Calculated properties

Crystal	Symmetry	Method	Remark	Volume per atom [Å^3/atom]
tetragonal FeRu	No. 123	PBEsol	doubtful	12